At the DFT (r2SCAN) level, Sr$_5$Si$_7$ (P$\bar{6}$2m, #189) shows a volume per atom of 25.5 Å3/atom.
According to DFT (r2SCAN), AgIn$_6$Sn (P$\bar{1}$, #2) has a volume per atom of 27.3 Å3/atom.
At the DFT (r2SCAN) level, Ti4InSiC2 (P-6m2, no. 187) shows a volume per atom of 13.9 Å3/atom.
According to r2SCAN+U, CaAg$_2$NiF$_6$ (Pmmn, #59) has a volume per atom of 14.6 Å3/atom.
At the DFT (r2SCAN) level, La$_4$O$_3$N (Pm$\bar{3}$m, #221) shows a volume per atom of 17.4 Å3/atom.
According to r2SCAN+rVV10, C13H11CoNO6 (P-1) has a volume per atom of 9.3 Å3/atom.
At the DFT (r2SCAN) level, CaB$_2$C (P4$_2$/mbc, #135) shows a volume per atom of 11.1 Å3/atom.
At the DFT (r2SCAN) level, RbLiNpO$_3$ (Cmcm, #63) shows a volume per atom of 16.3 Å3/atom.